A disordered solid solution of Bi1.733Ga0.267Te3 in #166 was studied in HSE, where its calculated bandgap energy equals 1.12 eV.

A random alloy of Sb1.75In0.25S3 in Pnma was studied in HSE (remark: The cell didn't keep the structure that is given, since its atoms moved up to 1.0 Å from their sites, so its values are those of a distorted form), where its calculated bandgap energy equals 2.09 eV.

A disordered solid solution of Ta2V0.75Cr0.25O6 in #136 was studied in HSE, where its calculated bandgap energy equals 1.47 eV.

Within HSE, a disordered solid solution of BaZr0.7Si0.3(PO4)2 in #12 is found to have a calculated bandgap energy of 6.16 eV.

Within r2SCAN+U, VSiO9P2 in #130 is found to have a calculated bandgap energy of 2.61 eV.

Within HSE, a disordered solid solution of CaV0.25Ti0.75O3 in #62 is found to have a calculated bandgap energy of 2.40 eV.

Within r2SCAN+rVV10, neodymium telluride (Nd2Te5) in #63 (remark: 4f levels left out) is found to have a calculated bandgap energy of 0.00 eV.

A disordered solid solution of Mo0.359W0.641S2 in #160 was studied in HSE, where its calculated bandgap energy equals 1.53 eV.

A disordered solid solution of Mo0.75Ru0.25S2 in #160 was studied in HSE, where its calculated bandgap energy equals 0.64 eV.

HfTi3Se in Pnma was studied in r²SCAN, where its calculated bandgap energy equals 0.00 eV.

Within r²SCAN, yttrium hafnium nitride (Y5HfN6) in #12 is found to have a calculated bandgap energy of 0.00 eV.

A disordered solid solution of LuV0.5Rh0.5O3 in #62 was studied in HSE, where its calculated bandgap energy equals 2.26 eV.

A disordered solid solution of CaMn0.5Ti0.5O3 in #62 was studied in HSE, where its calculated bandgap energy equals 2.82 eV.

BaMo2TeO9 in P21 was studied in r²SCAN, where its calculated bandgap energy equals 3.14 eV.

europium cobalt arsenide (EuCo2As2) in #139 was studied in r²SCAN, where its calculated bandgap energy equals 0.00 eV.

Within HSE, a disordered solid solution of Y0.5Sc1.5Si2O7 in #12 is found to have a calculated bandgap energy of 6.41 eV.

A random alloy of Sr2V0.75Mn0.25O4 in I4/mmm was studied in HSE, where its calculated bandgap energy equals 1.98 eV.

Within HSE, a disordered solid solution of Sc1.5Lu0.5O3 in #206 is found to have a calculated bandgap energy of 5.75 eV.

barium tungsten oxide (Ba3W2O9) in #167 was studied in r²SCAN, where its calculated bandgap energy equals 3.93 eV.

Within r²SCAN, θ-aluminum oxide is found to have a calculated bandgap energy of 5.55 eV. Experimentally, Al2O3 (C2/m) has a band gap of 7.4 eV (θ).

Within HSE, a disordered solid solution of InAs0.244Sb0.756 in #216 is found to have a calculated bandgap energy of 0.26 eV.

A disordered solid solution of La3Ta0.5Sb0.5O7 in #63 was studied in HSE, where its calculated bandgap energy equals 5.08 eV.

A disordered solid solution of Bi0.25Sc0.75FeO3 in #161 was studied in HSE, where its calculated bandgap energy equals 2.92 eV.

Within r2SCAN+rVV10, rhodium selenide (RhSe) in #63 is found to have a calculated bandgap energy of 0.00 eV.

Within r²SCAN, calcium bismuth platinum oxide (Ca2BiPtO6) in #14 is found to have a calculated bandgap energy of 0.00 eV.

A disordered solid solution of AgCuZnSiS4 in #7 was studied in HSE, where its calculated bandgap energy equals 2.93 eV.

A random alloy of AlSb0.964N0.036 in F-43m was studied in HSE, where its calculated bandgap energy equals 1.20 eV.

A disordered solid solution of Sb0.25Bi1.75Se3 in #62 was studied in HSE, where its calculated bandgap energy equals 1.50 eV.

A random alloy of ZrTe0.481S1.519 in P-3m1 was studied in HSE, where its calculated bandgap energy equals 0.93 eV.

samarium manganese silicide (SmMnSi2) in #63 was studied in r²SCAN (remark: 4f levels left out), where its calculated bandgap energy equals 0.00 eV.

Within r2SCAN+U, nickel scandium oxide (Ni2Sc2O7) in #227 is found to have a calculated bandgap energy of 1.01 eV.

Within r2SCAN+rVV10, silver palladium bromide (Ag3PdBr8) in #166 is found to have a calculated bandgap energy of 0.00 eV.